SrZnPF in P4/nmm, tetragonal / r2SCAN / volumetric mass density 4.64 g/cm^3 / energy relative to competing phases -8 meV/atom / cohesive energy per atom 4.00 eV/atom
NaSr2As2H in P3m1 / r2SCAN / volumetric mass density 3.80 g/cm^3
RaAsS₃ in C2/m, monoclinic / r2SCAN+rVV10 / volumetric mass density 4.72 g/cm^3 / energy relative to competing phases 11 meV/atom / cohesive energy per atom 3.93 eV/atom
HoAu₄ in I4/m, tetragonal / r2SCAN / volumetric mass density 16.72 g/cm^3 / energy relative to competing phases -17 meV/atom / total density of states (TDOS) at EF 0.29 per eV per atom
Cs₁₂Sn₂Sb₆O in P3̄m1, trigonal / r2SCAN+rVV10 / volumetric mass density 4.75 g/cm^3 / energy relative to competing phases -3 meV/atom / cohesive energy per atom 2.43 eV/atom
Lu₂W₃Os in R3̄m, rhombohedral / r2SCAN / volumetric mass density 16.19 g/cm^3 / energy relative to competing phases 67 meV/atom / cohesive energy per atom 6.88 eV/atom / total density of states (TDOS) at EF 0.54 per eV per atom
LiLa₂FeO₆ in R3̄, rhombohedral / r2SCAN+U / volumetric mass density 6.43 g/cm^3 / energy relative to competing phases -28 meV/atom
KLa₂CuTeS₃ in Cmcm, orthorhombic / r2SCAN / volumetric mass density 4.35 g/cm^3 / energy relative to competing phases 35 meV/atom / cohesive energy per atom 4.78 eV/atom
CsScS2 in P63/mmc / r2SCAN+rVV10 / volumetric mass density 3.95 g/cm^3 / energy relative to competing phases -33 meV/atom / cohesive energy per atom 4.80 eV/atom
CsNbS₂ in P6₃/mmc, hexagonal / r2SCAN / volumetric mass density 5.31 g/cm^3 / energy relative to competing phases 144 meV/atom / cohesive energy per atom 4.53 eV/atom
beta′-molybdenum(VI) oxide / r2SCAN+rVV10 / volumetric mass density 4.68 g/cm^3 / energy relative to competing phases -43 meV/atom / cohesive energy per atom 5.73 eV/atom; vs measured: MoO3 (molybdite, Pnma): density 4.71 g/cm³ (299 K, X-ray density); MoO3 (orthorhombic, Pnma): cohesive energy 2136 kJ/mol (atomization energy at 0 K)
CsReCl₄ in P4/mmm, tetragonal / rev-vdW-DF2 / volumetric mass density 3.35 g/cm^3 / energy relative to competing phases 81 meV/atom
Ba₂TeI₂ in R3̄m, rhombohedral / r2SCAN+rVV10 / volumetric mass density 4.56 g/cm^3 / energy relative to competing phases 65 meV/atom / cohesive energy per atom 4.01 eV/atom
Cs₂SrMgBr₆ in P3̄m1, trigonal / r2SCAN+rVV10 / volumetric mass density 3.89 g/cm^3 / energy relative to competing phases 47 meV/atom / cohesive energy per atom 3.48 eV/atom
NaIOF₄ in I4, tetragonal / r2SCAN / volumetric mass density 2.65 g/cm^3 / energy relative to competing phases 5 meV/atom / cohesive energy per atom 3.03 eV/atom
LaIn₂Sn in P4/mmm, tetragonal / r2SCAN / volumetric mass density 7.40 g/cm^3 / energy relative to competing phases -10 meV/atom / total density of states (TDOS) at EF 0.53 per eV per atom
Y3IrI2Br in P21/m / r2SCAN+rVV10 / volumetric mass density 6.18 g/cm^3 / cohesive energy per atom 4.97 eV/atom / total density of states (TDOS) at EF 0.435 per eV per atom
lutetium nickel borocarbide in I4/mmm, tetragonal / r2SCAN / volumetric mass density 8.68 g/cm^3 / energy relative to competing phases -19 meV/atom / cohesive energy per atom 6.16 eV/atom / total density of states (TDOS) at EF 0.55 per eV per atom
KB2F7 in C2 / r2SCAN+rVV10 / volumetric mass density 2.56 g/cm^3 / cohesive energy per atom 5.14 eV/atom
FrLaO₂ in R3̄m, rhombohedral / r2SCAN / volumetric mass density 7.46 g/cm^3 / energy relative to competing phases -29 meV/atom
CeP2O7 in Pca21 / r2SCAN / volumetric mass density 3.13 g/cm^3 / energy relative to competing phases -9 meV/atom / cohesive energy per atom 5.85 eV/atom
BaAg₂Te₂ in Pnma, orthorhombic / r2SCAN+rVV10 / volumetric mass density 6.81 g/cm^3 / energy relative to competing phases -23 meV/atom / cohesive energy per atom 3.63 eV/atom
BaSrNi₂P₂ in P3̄m1, trigonal / r2SCAN / volumetric mass density 5.35 g/cm^3 / energy relative to competing phases 83 meV/atom / cohesive energy per atom 4.22 eV/atom / total density of states (TDOS) at EF 0.70 per eV per atom
ScNiP in P6̄m2, hexagonal / r2SCAN / volumetric mass density 5.03 g/cm^3 / energy relative to competing phases 25 meV/atom / cohesive energy per atom 5.28 eV/atom / total density of states (TDOS) at EF 0.46 per eV per atom
Li₄Ti₁₁B₆O₁₂ in P6̄2m, hexagonal / r2SCAN / volumetric mass density 4.61 g/cm^3 / energy relative to competing phases 4 meV/atom / cohesive energy per atom 6.28 eV/atom / total density of states (TDOS) at EF 0.16 per eV per atom
barium cyanamide in C2/m, monoclinic / r2SCAN+rVV10 / volumetric mass density 3.69 g/cm^3 / cohesive energy per atom 5.83 eV/atom; vs measured: BaCN2 (orthorhombic, Pn21a or Pnma): density 3.11 g/cm³ (single crystal, X-ray density, X-ray diffraction)
cesium tetrachloropalladate(II) in P4/mmm, tetragonal / r2SCAN+rVV10 / volumetric mass density 3.39 g/cm^3 / energy relative to competing phases 8 meV/atom / cohesive energy per atom 3.30 eV/atom; vs measured: density 3.39 g/cm³ (tetragonal)
LiBiF₄ in I4₁/a, tetragonal / r2SCAN / volumetric mass density 6.23 g/cm^3 / energy relative to competing phases -1 meV/atom / cohesive energy per atom 4.03 eV/atom
K₄MgI₆ in Im3̄m, cubic / r2SCAN+rVV10 / volumetric mass density 3.23 g/cm^3 / energy relative to competing phases 58 meV/atom / cohesive energy per atom 2.80 eV/atom
Li₃Cu₂TaO₆ in C2/c, monoclinic / r2SCAN / volumetric mass density 6.17 g/cm^3 / energy relative to competing phases 77 meV/atom / cohesive energy per atom 5.10 eV/atom
vanadium(V) oxide in P4/n, tetragonal / r2SCAN / volumetric mass density 3.41 g/cm^3 / energy relative to competing phases -67 meV/atom / cohesive energy per atom 5.84 eV/atom; vs measured: V2O5 (Pmmn): density 3.352 g/cm³ (295.8 K), cohesive energy 5.6292 eV per atom (0 K)
CuAl₃As₂Se₂ in P4̄m2, tetragonal / r2SCAN / volumetric mass density 4.22 g/cm^3 / energy relative to competing phases 10 meV/atom / cohesive energy per atom 3.86 eV/atom